According to PET-OMat-S (machine-learned potential), MoCrC (P3m1) has an arithmetic mean of the Voigt and Reuss shear moduli of 129.0 GPa, a Young's modulus (Voigt–Reuss–Hill average) of 329.4 GPa, an elastic stiffness coefficient c11 of 450.6 GPa, an elastic stiffness coefficient c12 of 137.9 GPa, an elastic stiffness coefficient c13 of 150.1 GPa and an elastic stiffness coefficient c33 of 438.4 GPa.